First-principles data

Task: estimate the DFT-r2SCAN result for monoclinic SrFe2O4 (Cm).
Answer: D_calc 4.34 g cm⁻³, energy above the lowest-energy combination of other phases -8 meV/atom and E_coh 5.36 eV/atom

Q: What does DFT-PBE give for DyIrCuGe2 (P4/nmm)?
A: The shear modulus μ is 33 GPa and the tensile modulus is 91 GPa.

Q: What does DFT-PBE give for orthorhombic Cs2CrBr2Cl2 (Cmce)?
A: The calculated Eg (direct) is 1.05 eV.

Q: What does DFT-PBE give for LaLu2O4Cl (Cmcm)?
A: The average volume per atom is 16.2 A^3/atom.

Q: What does DFT-r2SCAN give for rhombohedral Ba3NiCmO6 (R-3c) (remark: the magnetic order is undecided)?
A: The maximum magnetic moment on an individual atom is 6.13 μ_B, the magnetisation μ0M is 0.53 T and the absolute DOS spin polarization at EF is 100 %.

Q: What does DFT-HSE06 give for double perovskite Ba2NiMoO6 (Fm-3m)?
A: The calculated electronic band gap is 3.61 eV.

Task: estimate the DFT-r2SCAN result for triclinic Ba2(CO3)(TeO3) (P-1).
Answer: D_calc 4.96 g cm⁻³, energy above the lowest-energy combination of other phases 13 meV/atom and E_coh 5.36 eV/atom

Q: What does r²SCAN+rVV10 give for trigonal Ra3Ba5Pb4 (P-3m1)?
A: The bulk modulus is 22 GPa.

Q: What does DFT-HSE06 give for trigonal NaBaPO4 (P3m1)?
A: The calculated Eg (direct) is 6.47 eV and the D_calc is 4.26 g cm⁻³.
Measurements on NaBaPO4 (phase not stated) find a density of 4.27 g/cm³ (Eu-doped).

Task: estimate the DFT-r2SCAN result for YPdGe (Imm2).
Answer: average volume per atom 19.4 A^3/atom

Q: What does DFT-r2SCAN give for Rh3AgZn4 (Im-3m)?
A: The bulk modulus is 177 GPa.

Q: What does r²SCAN+U+rVV10 give for KVCl3 (Pnma)?
A: The average volume per atom is 23.4 A^3/atom.

Q: What does r²SCAN+rVV10 give for TiMnRh2 (Fm-3m)?
A: The calculated electronic band gap is 0.00 eV.

Q: What does DFT-r2SCAN give for trigonal YHfSbO6 (P312)?
A: The shear modulus μ is 75 GPa and the tensile modulus is 193 GPa.

Q: What does vdW-DF3-opt2 give for trigonal SrCl2 (P-3m1)?
A: The D_calc is 2.83 g cm⁻³ and the energy above the lowest-energy combination of other phases is 103 meV/atom.
In the lab, SrCl2 (Fm-3m) shows a density of 3.054 g/cm³ (specific gravity).

Task: estimate the r²SCAN+rVV10 result for trigonal SrCdHf2S6 (P-31m).
Answer: formation energy per atom -1.71 eV/atom